Computed values

| formula | theory | remark | result |
|---|---|---|---|
| Im-3m V(110)/F-43m InP(110) | r2SCAN+rVV10 | this method failed a lab check: work of separation | interface separation energy 3.23 J/m^2 |
| Fd-3m LiGa(100) on Pm-3m ScPt(110) | r2SCAN+rVV10 | - | interface separation energy 1.85 J/m^2; shortest interfacial contact distance 2.49 Å; contact potential difference 0.0879 eV |
| Pm-3n Nb<sub>3</sub>Au(111)/P6<sub>3</sub>mc ZnS(0001)A [4H polytype] | r2SCAN+rVV10 | this method failed a lab check: work of separation | interface separation energy 2.66 J/m^2 |
| R-3m NaInSe<sub>2</sub>(10-11)/P-3m1 Pr<sub>2</sub>O<sub>3</sub>(01-11) | r2SCAN+rVV10 | - | interface separation energy 0.814 J/m^2; shortest interfacial contact distance 2.47 Å; interface dipole (ID) 0.0136 eV |
| F-43m CdSe(110)/Fm-3m K<sub>2</sub>S(110) | r2SCAN+rVV10 | - | interface separation energy 0.630 J/m^2; shortest interfacial contact distance 2.52 Å; interface dipole (ID) 2.09 eV |
| Fm-3m Al(100) on P63/mmc CaIn2P2(0001), fit 3 | r2SCAN+rVV10 | this method failed a lab check: work of separation | interface separation energy 1.65 J/m^2 |
| Fm-3m Pd(111) on P63/mmc Hf(0001) | r2SCAN+rVV10 | - | interface separation energy 5.63 J/m^2; shortest interfacial contact distance 2.46 Å; contact potential difference 0.707 eV |
| Au(001)/anti-CdI2-type Nb<sub>2</sub>C(01−12) stack | r2SCAN+rVV10 | - | work of interfacial separation per unit area 3.42 J/m^2; adhesion energy W<sub>ad</sub> (capped at twice the metal's surface energy) 2.79 J/m^2; contact angle (CA) 0 °; equilibrium interface separation d<sub>eq</sub> 1.77 Å |